{"compound": "tetragonal Zr₂CoZn", "space_group": "P4/mmm", "system": "Al_Zn, on 1 of 8 sublattice sites", "method": "PBEsol", "substitution energy [eV]": -0.24}
{"compound": "tetragonal Ti₂VMo₅", "space_group": "I4/mmm", "system": "neutral Ti_Mo (next to 8 Mo), 32-atom supercell", "method": "PBEsol", "density of states within about 0.4 eV of the Fermi level [states/eV per atom]": 1.097}
{"compound": "orthorhombic LaPdZn₂Si (100) surface", "space_group": "Imm2", "system": "thickness t = 8.5 Å", "method": "PBEsol", "density of states within about 0.2 eV of the Fermi level [states/eV per atom]": 0.498}
{"compound": "orthorhombic Sr₂Au", "space_group": "Pnnm", "method": "MS-PBEl", "remark": "doubtful: it includes the strain energy of another functional's geometry", "formation energy [eV per atom]": -0.55}
{"compound": "AmI2", "space_group": "P21/c", "system": "(001) surface, 11.4 Å film", "method": "HISS", "largest spin moment on one atom [μB]": 6.746}
{"compound": "tetragonal Ba₂Cu₄SnGe₃", "space_group": "P4̄m2", "system": "neutral Cu_Ge (4-fold site), 30-atom supercell", "method": "r2SCAN", "mean outward shift of the defect site's first shell of neighbours [Å]": 0.086, "largest shift of a host atom [Å]": 0.125}
{"compound": "hexagonal ScPtGa", "space_group": "P6̄m2", "system": "neutral Bᵢ, 36-atom supercell, referenced to the pure elements", "method": "PBEsol", "remark": "doubtful", "formation energy [eV]": 0.37}
{"compound": "monoclinic Ba₃SrCu₂Si₄O₁₄", "space_group": "Cm", "method": "r2SCAN", "formation energy [eV per atom]": -2.81}
{"compound": "trigonal Cd₂HgZn₃Se₆", "space_group": "P3m1", "system": "neutral Hᵢ, 36-atom supercell, referenced to the pure elements", "method": "r2SCAN", "remark": "doubtful", "formation energy [eV]": 2.10}
{"compound": "rhombohedral Nb₂V₃Al", "space_group": "R3̄m", "system": "neutral Nb_Al, 24-atom supercell", "method": "vdW-DF2", "density of states within about 0.4 eV of the Fermi level [states/eV per atom]": 1.144}
{"compound": "hexagonal PbO", "space_group": "P6₃mc", "system": "two-dimensional crystal, 4-layer-thick film", "method": "vdW-DF-cx", "electron effective mass [electron masses]": 0.60}
{"compound": "hexagonal Ti₅In₃", "space_group": "P6₃/mcm", "system": "neutral V_Ti (8-fold site), In-rich limit, 32-atom supercell", "method": "r2SCAN+SOC", "formation energy [eV]": 1.49}